crystal & symmetry & case & functional & ρ$_{ab}$ (phonon-limited, 300 K) [μΩ-cm] & phonon-limited resistivity along the c axis at 300 K [μΩ-cm] & total EPC strength λ & electronic mean free path ℓ at 300 K [nm] \\
\hline
Cu$_2$MgBa & No. 166 & at the lattice parameters of BaMgAu$_2$ & PBEsol & 21.81 & 49.85 & 0.483 & 6.187 \\